When RbLiCu2Cl4 in No. 23 is calculated with r²SCAN+rVV10, the average Bader volume of Rb is 26.2 Å^3, the average Bader volume of Li is 3.6 Å^3, the average Bader volume of Cu is 17.0 Å^3 and the average Bader volume of Cl is 31.2 Å^3.

When LaPd5P2 in Immm is calculated with r2SCAN meta-GGA (remark: elastically unstable), the elastic modulus c11 is 183 GPa, the elastic modulus c12 is 87.3 GPa, the elastic modulus c13 is 102 GPa, the elastic modulus c22 is 281 GPa, the elastic modulus c23 is 119 GPa and the elastic modulus c33 is 212 GPa.

We ran r²SCAN+U on Na3Li3V2F12 in R-3c and found that its average Bader volume of Na is 8.2 Å^3, its average Bader volume of Li is 2.9 Å^3, its average Bader volume of V is 7.7 Å^3 and its average Bader volume of F is 15.4 Å^3.

We ran r2SCAN meta-GGA on the 119Sn Mössbauer spectrum of CoNi2Sn4 in No. 166 and found that its site-averaged isomer shift δIS (CaSnO3 or SnO2 reference) is 1.91 mm/s.

When C9H7NS in P212121 is calculated with HSE06 hybrid DFT, the calculated direct gap Eg^dir is 3.73 eV and the calculated E_gap with SO coupling is 3.73 eV.

When CoNi3Ir2 in Fddd is calculated with r2SCAN meta-GGA, the Bader partial charge averaged over Co sites is 0.40 e, the Bader partial charge averaged over Ni sites is 0.19 e and the Bader partial charge averaged over Ir sites is -0.49 e.

We ran r2SCAN meta-GGA on Ca3RhIn3Sn2 in P-62m and found that its compression modulus is 57 GPa.

When double perovskite Gd2MgTiO6 is calculated with r²SCAN shifted to the HSE06 gap, the static index of refraction (electronic only) is 2.09, the clamped-ion dielectric permittivity ε(∞) is 4.38, the refractive index at a wavelength of 589 nm is 2.14, the birefringence in the long-wavelength limit is 0.037, the birefringence at 589 nm is 0.040 and the Abbe's number is 33.

We ran r²SCAN+rVV10 on Pb2Cl3F in C2/m and found that its E(VB) − E(VB−1) is 0.04 eV.

When TmRuB2 in No. 62 is calculated with r2SCAN meta-GGA, the elastic modulus c44 is 143 GPa, the elastic modulus c55 is 136 GPa and the elastic modulus c66 is 97.5 GPa.

We ran r2SCAN meta-GGA on Y3RhGa3Sn2 in No. 189 and found that its average volume per atom is 21.8 Å3/atom.

When Ti3MoIn2 in Cmmm is calculated with r2SCAN meta-GGA, the elastic modulus c44 is 93.5 GPa, the elastic modulus c55 is 85.6 GPa and the elastic modulus c66 is 32.9 GPa.